DFT results

We ran transition-state theory on optB88-vdW//r2SCAN+rVV10 on the reaction O-H* + MoO2Cl2 → O-MoO2Cl* + HCl at a full inhibitor layer of benzotriazole (bound by benzotriazole + OH* → C6H4N3* + H2O; 2.1 per nm²), less one molecule per cell, on amorphous SiO₂ surface bearing 4.1 OH groups per nm² (1.45 nm² periodic slab, gas held at 10 Pa) (remark: not checked against measurements; one patch of a glass that a learned potential made; the reference layer relaxed to a lower form; the slab has a lower form; with estimated vibrations) and found that its Arrhenius activation energy of the reaction from the adsorbed state (400 °C) is 0.98 eV, its log10 of the rate constant of the reaction from the adsorbed state in s⁻¹ (400 °C) is 5.9, its log10 of the reverse rate constant in s⁻¹ (400 °C) is 10.1, its Arrhenius activation energy of desorption of the gaseous product (400 °C) is 0.38 eV, its log10 of the rate constant of desorption of the gaseous product in s⁻¹ (400 °C) is 12.4 and its log10 of the reaction probability per collision (400 °C) is -5.6.

We ran transition-state theory on rev-vdW-DF2//r2SCAN+rVV10 on the reaction CoCp2 → C10H9Co* + H* (by C-H scission; CoCp2 = bis(cyclopentadienyl)cobalt) at a full inhibitor layer of acetic acid (bound by AcOH → C2H3O2* + ½ H2; 6.7 per nm²), less one molecule per cell, on Cu (111), bare (1.48 nm² periodic slab, gas held at 10 Pa) (remark: not checked against measurements; the inhibitors move aside, over an unknown barrier; with estimated vibrations) and found that its Arrhenius activation energy of the reaction from the adsorbed state (250 °C) is 1.95 eV, its log10 of the rate constant of the reaction from the adsorbed state in s⁻¹ (250 °C) is -7.6, its log10 of the reverse rate constant in s⁻¹ (250 °C) is 8.7 and its log10 of the reaction probability per collision (250 °C) is -18.4.

When the reaction HfCl4 → HfCl3* + Cl* at a full inhibitor layer of aniline (bound by aniline → C6H6N* + ½ H2; 1.9 per nm²) on bare Ru(0001) (1.57 nm² cell, gas at 10 Pa) is calculated with transition-state theory on rev-vdW-DF2//r2SCAN+rVV10 (remark: not checked against measurements; with estimated vibrations), the Arrhenius activation energy of the reaction from the adsorbed state (250 °C) is 0.05 eV, the log10 of the rate constant of the reaction from the adsorbed state in s⁻¹ (250 °C) is 12.6, the log10 of the reverse rate constant in s⁻¹ (250 °C) is 10.3 and the log10 of the forward rate per site in s⁻¹, ignoring the reverse reaction (250 °C) is 4.1.

When the reaction HfCl4 → HfCl3* + Cl* at a full inhibitor layer of (dimethylamino)trimethylsilane (bound by SiMe3(NMe2) → SiC5H14N* + ½ H2; 2.0 per nm²) on bare Mo(110) (1.54 nm² cell, gas at 10 Pa) is calculated with transition-state theory on optB88-vdW//r2SCAN+rVV10 (remark: not checked against measurements; from a constrained structure, not a true saddle; other bonds change too; the inhibitors move aside, over an unknown barrier; the rate leaves out the wait in a deeper state, so may be far too fast; the top may be a constrained point on the way into the layer; with estimated vibrations), the Arrhenius activation energy of the reaction from the adsorbed state (250 °C) is 0.31 eV, the log10 of the rate constant of the reaction from the adsorbed state in s⁻¹ (250 °C) is 9.1, the log10 of the reverse rate constant in s⁻¹ (250 °C) is 0.3 and the log10 of the reaction probability per collision (250 °C) is -3.6.

When the reaction O-H* + Hf(NMe2)4 → O-Hf(NMe2)3* + HNMe2 (Hf(NMe2)4 = tetrakis(dimethylamido)hafnium) at a full inhibitor layer of bis(dimethylamino)dimethylsilane (bound by SiMe2(NMe2)2 + H* → SiC4H12N* + C2H7N; 1.4 per nm²) on OH-covered Cu₂O(100) (5.6 bridging OH per nm²), a model for native Cu oxide (1.43 nm² periodic slab, gas held at 10 Pa) is calculated with transition-state theory on HSE06-D3(BJ)//r2SCAN+rVV10 (remark: not checked against measurements; an unconfirmed saddle; with estimated vibrations), the Arrhenius activation energy of the reaction from the adsorbed state (250 °C) is 0.57 eV, the log10 of the rate constant of the reaction from the adsorbed state in s⁻¹ (250 °C) is 4.4, the log10 of the reverse rate constant in s⁻¹ (250 °C) is 2.6 and the log10 of the reaction probability per collision (250 °C) is -6.1.

We ran transition-state theory on optB88-vdW//r2SCAN+rVV10 on the reaction C3H7Cl2Si* + H2 → C3H8Cl2Si + H* at a full inhibitor layer of trichloro(propyl)silane (bound by Si(nPr)Cl3 + H* → SiC3H7Cl2* + HCl; 2.7 per nm²) on amorphous Al₂O₃ surface bearing 7.2 OH groups per nm² (1.11 nm² periodic slab, gas held at 10 Pa) (remark: r2SCAN+rVV10 missed its lab check on layers' densities and losses; a higher saddle may lie on the way; one patch of a glass that a learned potential made; other bonds change too; the slab has a lower form) and found that its Arrhenius activation energy of the reaction from the adsorbed state (250 °C) is 2.19 eV, its log10 of the rate constant of the reaction from the adsorbed state in s⁻¹ (250 °C) is -11.0, its log10 of the reverse rate constant in s⁻¹ (250 °C) is 5.3 and its log10 of the reaction probability per collision (250 °C) is -23.0.

We ran transition-state theory on ωB97M-V//r2SCAN+rVV10 on the reaction benzotriazole → C6H4N3* + H* (by N-H scission) on amorphous HfO₂ surface bearing 6.7 OH groups per nm² (1.19 nm² periodic slab, gas held at 10 Pa) (remark: r2SCAN+rVV10 missed its lab check on sticking probabilities; one patch of a glass that a learned potential made) and found that its Arrhenius activation energy of the reaction from the adsorbed state (250 °C) is 0.09 eV, its log10 of the rate constant of the reaction from the adsorbed state in s⁻¹ (250 °C) is 11.9, its log10 of the reverse rate constant in s⁻¹ (250 °C) is 12.9 and its log10 of the forward rate per site in s⁻¹, ignoring the reverse reaction (250 °C) is 4.3.

We ran transition-state theory on r2SCAN+rVV10 on the reaction [C4H9S]* + MoO2Br2 → Br* + [C4H9S]MoO2Br* at a full inhibitor layer of butanethiol (bound by BuSH → C4H9S* + ½ H2; 5.6 per nm²), less one molecule per cell, on clean (100)-oriented TiN surface (1.78 nm² periodic slab, gas held at 10 Pa) (remark: not checked against measurements; a higher saddle may lie on the way; from a constrained structure, not a true saddle; its electronic state is in doubt; the reference layer relaxed to a lower form; the top may be a constrained point on the way into the layer; with estimated vibrations) and found that its Arrhenius activation energy of the reaction from the adsorbed state (400 °C) is 0.24 eV, its log10 of the prefactor of the reaction from the adsorbed state in s⁻¹ (400 °C) is 12.3, its log10 of the rate constant of the reaction from the adsorbed state in s⁻¹ (400 °C) is 10.5 and its log10 of the forward rate per site in s⁻¹, ignoring the reverse reaction (400 °C) is 0.1.